When the band of the bend of OH bonded to two Zr (mixed with the antisymmetric Zr-O stretch of OH bonded to two Zr; symmetric Zr-O stretch of OH bonded to two Zr; the 4th highest in wavenumber of 4 such; 5 modes per cell) on hydroxylated monoclinic ZrO2(001), with 7.5 bridging OH per nm² (1.1 nm² cell) is calculated with rev-vdW-DF2 (remark: such values missed their lab check in r2SCAN+rVV10; less sure, as it couples to atoms that were held), the intensity-weighted ⟨ν̃_harm⟩ is 488 cm^-1. When an O atom (bonded to 1 H at 0.99 Å, 1 Si at 1.69 Å and 1 Zn at 2.05 Å; bonded to the added H; 0.2 Å into the amorphous InGaZnO4 from the interface) at an O vacancy with added H and F (charge +2; 0.3 Å into the amorphous InGaZnO4 from the interface) in a stack of amorphous SiO₂ on an amorphous InGaZnO₄ substrate is calculated with r2SCAN ΔSCF on HSE06 geometries (remark: atoms' shifts narrowly missed their lab check; one small model of the interface; includes a wider rearrangement of the stack), the O 1s core-level shift relative to the same atom in the defect-free structure is 2.85 eV. We ran LAK on r2SCAN geometries on a Ga atom (bonded to 5 O; to 4 O without the defect; 3.81 Å from the defect) at interstitial H (charge +1; as a hydroxyl; nearest metals Ga at 2.5 Å, Ga at 2.6 Å, Ga at 2.8 Å, Ga at 2.9 Å and In at 3.1 Å) in amorphous In-Ga oxide (In:Ga = 1:2) (remark: such values missed their lab check; a learned potential made the glass; includes a lasting rearrangement of the glass) and found that its ⁷¹Ga quadrupole coupling C_Q (eQV_zz/h) is -17.0 MHz. When substitutional Cu on the Ge site at the 90° Shockley partial dislocation in Ge (Fd3̄m, #227) (Burgers vector 1/6⟨112⟩, line along ⟨110⟩, glide plane (111), core structure: glide set, with the single-period reconstruction, one defect per 16.1 Å of line) is calculated with HSE06 on r2SCAN geometries (remark: the same calculation in r2SCAN missed its lab check in Si; the clean core has a lower form, which was corrected for; an electronic state is unsure), the dislocation binding energy for a Fermi level 0.04 eV above the valence band maximum, positive if attractive is 1.30 eV and the dislocation binding energy for a Fermi level 0.61 eV above the valence band maximum, positive if attractive is 1.04 eV. When an ordered monolayer of the amine C12H27N (R-NH2 → RNH2*, R = dodecyl) on bare W₂N(001) crystallizing in the tetragonal β-Mo₂N type (3.64 × 10¹⁴ molecules/cm², 2 per cell) is calculated with rev-vdW-DF2 (remark: this kind of calculation missed its lab check; such tilts were far too large), the mean tilt angle θ of the tails relative to the surface normal is 50 degrees. When Zr on Ga's site in zinc-blende GaAs (F-43m) (charge 0, spin 1/2, about D2 symmetry, nucleus: As with 4 Ga at 2.44 to 2.46 Å, 6.2 Å from the atom with the most spin, mean of 4 alike) is calculated with HSE06 (remark: the isotropic part lacks core polarization; in a test radical the isotropic part was over 25% off the all-electron value), the isotropic hyperfine coupling to arsenic-75 is 7.57 MHz and the b(⁷⁵As) (anisotropic hf term, A∥ = a + 2b) is 0.63 MHz. We ran rev-vdW-DF2//r2SCAN+rVV10 on the etch step (*Si)2(*SiH)SiF + HF(g) + H2O(g) → (*Si)2SiF2 + *SiH2 + H2O(g) (HF breaking the Si-Si dimer bond, with H2O as the proton's relay; biaxially strained by +2%) on H/Si(100)-(2×1) with H-Si-Si-H dimers (1.23 nm² surface cell) (remark: not checked against measurements) and found that its simultaneous adsorption energy of both reactant molecules (below zero when bound) is -0.89 eV. We ran HSE06 on substitutional Sn on the Ga site adjacent to interstitial H in GaN (μ_tot(q = +1) = 1 μB, μ_tot(q = 0) = 0 μB, q = 0 in a metastable atomic configuration) (remark: one charge is never the lowest (negative U); such values missed their lab check) and found that its ΔE_rel at q = +1, initial geometry q = 0 is 0.80 eV, its Huang–Rhys factor for lattice relaxation after the charge-state change 0 → +1, evaluated in charge state +1 is 20, its effective vibrational energy ħΩ of the charge +1 state along the +1/0 configuration coordinate is 35 meV, its ΔE_rel at q = 0, initial geometry q = +1 is 0.83 eV, its Huang–Rhys factor for lattice relaxation after the charge-state change +1 → 0, evaluated in charge state 0 is 20 and its effective vibrational energy ħΩ of the charge 0 state along the +1/0 configuration coordinate is 37 meV.